crystal & symmetry & system & theory & remark & result & experiment \\
\hline
cadmium zirconate & R32 & - & PBE & - & unit-cell parameter a 5.653 Å; lattice constant c 14.90 Å; ρ 6.081 g/cc; nearest-neighbor distance averaged over all atoms 2.141 Å; mean nearest-neighbour (NN) distance of zirconium for a coordination number of 6 2.131 Å & - \\
ordered CsCl$_{0.5}$Br$_{0.5}$ & P4/mmm & Se dopant on a Cl site, 1 out of 8 & PBEsol & - & unit-cell parameter a 5.895 Å; lattice constant c 4.202 Å; average distance from the dopant site to its 8 nearest neighbors 3.680 Å; volumetric strain based on volume per atom 0.933 % & - \\
beta-yttrium pyrosilicate & - & Ga dopant on a Si site, 1 out of 6 & PBEsol & - & unit-cell parameter a 6.823 Å; b-axis lattice constant 9.095 Å; lattice constant c 4.814 Å; average distance from the dopant site to its 4 nearest neighbors 1.820 Å; volumetric strain based on volume per atom 2.372 % & - \\
ordered CoGe$_{0.25}$Si$_{0.75}$ & R3 & Al dopant on a Co site (next to 6 Co, 1 Ge and 6 Si), 1 out of 16 & PBEsol & - & unit-cell parameter a 6.306 Å; lattice constant c 7.813 Å; average distance from the dopant site to its 13 nearest neighbors 2.595 Å; volumetric strain based on volume per atom 2.179 % & - \\
In3P2As & I-4m2 & - & PBE & - & unit-cell parameter a 4.270 Å; lattice constant c 18.08 Å & - \\
ordered Ga$_{0.75}$Al$_{0.25}$N & Pm & Pb dopant on an Al site, 1 out of 4 & PBEsol & - & unit-cell parameter a 5.218 Å; b-axis lattice constant 3.207 Å; lattice constant c 5.544 Å; average distance from the dopant site to its 4 nearest neighbors 2.259 Å; volumetric strain based on volume per atom 4.123 % & - \\
tellurium & P3$_{1}$21 & - & PBE & doubtful: the k-mesh, or the interpolation on it, may be too coarse & unit-cell parameter a 4.583 Å; lattice constant c 5.892 Å & a = 4.45, c = 5.91 Å (hexagonal (trigonal symmetry)) \\
InGaPAs & R3m & Al dopant on a Ga site, 1 out of 7 & PBEsol & - & unit-cell parameter a 4.070 Å; lattice constant c 20.13 Å; average distance from the dopant site to its 4 nearest neighbors 2.449 Å; volumetric strain based on volume per atom 0.027 % & - \\
ordered Ga$_{0.5}$Al$_{0.5}$P & R3m & Cd dopant on an Al site (site 2 of 2), 1 out of 8 & r2SCAN & - & unit-cell parameter a 3.868 Å; lattice constant c 38.16 Å; average distance from the dopant site to its 4 nearest neighbors 2.517 Å; volumetric strain based on volume per atom 1.254 % & - \\
TbYGa$_{4}$ & P6/mmm & - & PBEsol & - & unit-cell parameter a 4.176 Å; lattice constant c 8.024 Å & - \\
ZrTaMo & Cmmm & - & PBE & - & unit-cell parameter a 4.946 Å; b-axis lattice constant 13.85 Å; lattice constant c 3.297 Å; ρ 10.82 g/cc; nearest-neighbor distance averaged over all atoms 2.720 Å; minimum distance between any two atoms 2.653 Å & - \\
Hf$_{2}$Zr$_{2}$S$_{3}$Se$_{5}$ & P3m1 & Cl dopant on a Se site (site 5 of 5), 6.67% Cl doping & PBE+D3(BJ) & - & unit-cell parameter a 3.671 Å; lattice constant c 23.83 Å; average distance from the dopant site to its 3 nearest neighbors 2.689 Å; volumetric strain based on volume per atom -0.530 % & - \\
CaCo$_{2}$As$_{2}$ & I4/mmm & Cu dopant on a Co site, 10% Cu doping & PBEsol & - & unit-cell parameter a 3.981 Å; lattice constant c 10.08 Å; average distance from the dopant site to its 4 nearest neighbors 2.376 Å; volumetric strain based on volume per atom 0.789 % & - \\
Pb4SnS5 & R-3m & - & PBE & - & unit-cell parameter a 4.226 Å; lattice constant c 51.76 Å & - \\
C & Fd-3m & Sb substituting for C, 1 in 54 & PBE & - & unit-cell parameter a 3.646 Å; average distance from the dopant site to its 4 nearest neighbors 1.898 Å; volumetric strain based on volume per atom 6.185 % & - \\
HfWC & - & film with its surfaces parallel to the (11-20) planes, film thickness ~8 Å & PBEsol & - & unit-cell parameter a 4.994 Å; b-axis lattice constant 5.362 Å; nearest-neighbor distance averaged over all atoms 2.100 Å; vertical height h between the lowest and highest atoms 6.285 Å & - \\
ZnGeN2 & P3m1 & Al substituting for Zn, 25% Al & PBE & - & unit-cell parameter a 3.249 Å; lattice constant c 5.264 Å; average distance from the dopant site to its 4 nearest neighbors 1.923 Å; volumetric strain based on volume per atom 0.428 % & - \\
B$_{3}$N$_{2}$P & R32 & C dopant on a N site (site 2 of 2), 1 out of 12 & PBE+D3(BJ) & - & unit-cell parameter a 4.425 Å; lattice constant c 26.48 Å; average distance from the dopant site to its 3 nearest neighbors 1.496 Å; volumetric strain based on volume per atom 0.375 % & - \\
RuFe2Pt & P4/mmm & Mn substituting for Ru, 1 in 8 & PBEsol & - & unit-cell parameter a 3.808 Å; lattice constant c 3.503 Å; average distance from the dopant site to its 12 nearest neighbors 2.624 Å; volumetric strain based on volume per atom -0.386 % & - \\
indium antimonide & P3m1 & Ge dopant on an In site, 1 out of 18 & PBEsol & - & unit-cell parameter a 4.609 Å; lattice constant c 7.508 Å; average distance from the dopant site to its 4 nearest neighbors 2.723 Å; volumetric strain based on volume per atom -0.537 % & - \\
Fe$_{3}$GaO$_{6}$ & R3 & Ge dopant on a Ga site, 1 out of 4 & PBE & - & unit-cell parameter a 5.046 Å; lattice constant c 13.84 Å; average distance from the dopant site to its 6 nearest neighbors 1.948 Å; volumetric strain based on volume per atom 0.033 % & - \\
Ni2MnGa & I4/mmm & - & PBEsol & - & unit-cell parameter a 3.731 Å; lattice constant c 6.663 Å; ρ 8.667 g/cc; nearest-neighbor distance averaged over all atoms 2.501 Å; minimum distance between any two atoms 2.501 Å & a = 3.852, c = 6.58 Å (non-modulated tetragonal martensite); Ni2MnGa (cubic austenite, Fm-3m): density = 8.1 g/cm³ (single crystal, composition close to stoichiometric) \\
Ca₂SnPCl₃ & P4/mmm & - & PBEsol & - & unit-cell parameter a 5.737 Å; lattice constant c 5.550 Å & - \\
Al$_{4}$HfTiO$_{10}$ & Amm2 & N dopant on an O site (next to 2 Al and 2 Hf), 5% N doping & r2SCAN & - & unit-cell parameter a 9.925 Å; b-axis lattice constant 3.648 Å; lattice constant c 9.365 Å; average distance from the dopant site to its 4 nearest neighbors 2.105 Å; volumetric strain based on volume per atom 0.369 % & - \\